Q: What does RPA@r2SCAN give for ordered Ta0.75Nb0.25 [Fm-3m]?
A: The formation energy is 0.0 eV per atom.

Q: What does SG4 give for AgCa2In4Pt [Amm2]?
A: The formation energy is -0.5 eV per atom.

Task: estimate the OFR2 result for Ga3Ge2Sc3Zn [P-62m] (remark: doubtful: it includes the strain energy of another functional's geometry).
Answer: formation energy -0.6 eV per atom

Task: estimate the r2SCAN-L result for CdSbP [C2] (remark: doubtful: it includes the strain energy of another functional's geometry).
Answer: formation energy -0.1 eV per atom

Task: estimate the HSE result for ScCu2Au2Sn [Imm2].
Answer: formation energy -0.3 eV per atom

Task: estimate the HSE result for ordered AlAs0.4P0.6 [R3m].
Answer: formation energy -0.7 eV per atom

Task: estimate the GGA-PBEsol result for CoAg3C6As6 [P-31m].
Answer: formation energy 1.4 eV per atom

Task: estimate the r²SCAN result for Au4CuGa [Cmmm].
Answer: formation energy -0.1 eV per atom